Simulation summary

crystal  symmetry  system  functional  remark  result  lab value
NiCuAl  P3m1  -  PBEsol  -  density of electronic states g(E) within roughly 0.2 eV on either side of the Fermi level 0.536 states/eV per atom; average vF 4.859 10⁵ m/s; Hill-averaged shear modulus GH 59.07 GPa; E_Hill 156.9 GPa; C11 232.6 GPa; C12 109.0 GPa  -
RuCu₂Al  No. 225  -  LDA+SOC  -  density of electronic states g(E) within roughly 0.2 eV on either side of the Fermi level 0.607 states/eV per atom; average vF 3.673 10⁵ m/s  -
LiTiO₂  No. 164  -  r2SCAN  -  density of electronic states g(E) within roughly 0.2 eV on either side of the Fermi level 0.356 states/eV per atom; average vF 4.273 10⁵ m/s  -
ordered Hf₀.₂₅Zr₀.₂₅Ti₀.₅N  No. 123  -  LDA  -  density of electronic states g(E) within roughly 0.2 eV on either side of the Fermi level 0.397 states/eV per atom  -
B2 MgRh  -  -  r2SCAN  -  density of electronic states g(E) within roughly 0.2 eV on either side of the Fermi level 0.489 states/eV per atom; average vF 7.413 10⁵ m/s; direction-averaged Drude plasma frequency 7.207 eV; mean ρ0 × λ over crystal directions 7.725 10⁻¹⁶ Ω m²  -
ZrTi₂TaN₄  No. 99  -  r2SCAN  -  density of electronic states g(E) within roughly 0.2 eV on either side of the Fermi level 0.395 states/eV per atom; Hill-averaged shear modulus GH 167.3 GPa; E_Hill 420.6 GPa; C11 502.1 GPa; C12 247.9 GPa; C13 132.5 GPa  -
WMoB  No. 156  -  r2SCAN  -  density of electronic states g(E) within roughly 0.2 eV on either side of the Fermi level 0.380 states/eV per atom; average vF 6.107 10⁵ m/s; Hill-averaged shear modulus GH 168.5 GPa; E_Hill 422.1 GPa; C11 504.3 GPa; C12 147.9 GPa  -
CrPb2  P6222  -  PBEsol  -  density of electronic states g(E) within roughly 0.2 eV on either side of the Fermi level 0.623 states/eV per atom; degree of spin polarisation around EF -3.16 %; max. atomic spin moment ms 3.787 Bohr magnetons  -
W₃Nb  No. 221  -  PBEsol  -  density of electronic states g(E) within roughly 0.2 eV on either side of the Fermi level 1.422 states/eV per atom; average vF 3.515 10⁵ m/s; direction-averaged Drude plasma frequency 7.750 eV; mean ρ0 × λ over crystal directions 4.593 10⁻¹⁶ Ω m²  -
ordered GaP₀.₅Sb₀.₅  No. 156  -  PBE  -  density of electronic states g(E) within roughly 0.2 eV on either side of the Fermi level 0.052 states/eV per atom  -
α-zirconium  -  -  PBE  -  density of electronic states g(E) within roughly 0.2 eV on either side of the Fermi level 1.016 states/eV per atom; average vF 2.910 10⁵ m/s; Hill-averaged shear modulus GH 33.94 GPa; E_Hill 90.87 GPa; C11 143.7 GPa; C12 64.97 GPa  shear modulus = 35 GPa (hcp), Young's modulus = 94.5 GPa, C11 = 143.68 GPa (α (hcp), single crystal, 298 K, adiabatic), C12 = 72.5 GPa (hexagonal, single crystal, 298 K)
white tin (tin)  -  P = 2 GPa  LDA+SOC  -  density of electronic states g(E) within roughly 0.2 eV on either side of the Fermi level 0.434 states/eV per atom; average vF 13.18 10⁵ m/s  -
In₂GaAs₃  No. 164  -  RPBE+D3  doubtful  density of electronic states g(E) within roughly 0.2 eV on either side of the Fermi level 0.521 states/eV per atom  -
TaZn₂  No. 227  -  PBE  -  density of electronic states g(E) within roughly 0.2 eV on either side of the Fermi level 0.402 states/eV per atom  -
gray antimony (Sb)  -  (101̄0) in-plane biaxial strain of -2%  WC  doubtful  density of electronic states g(E) within roughly 0.2 eV on either side of the Fermi level 0.108 states/eV per atom  -
face-centered cubic palladium  -  -  PBE+SOC  -  density of electronic states g(E) within roughly 0.2 eV on either side of the Fermi level 2.048 states/eV per atom; average vF 2.897 10⁵ m/s; direction-averaged Drude plasma frequency 7.191 eV; mean ρ0 × λ over crystal directions 4.241 10⁻¹⁶ Ω m²  plasma energy = 5.5 eV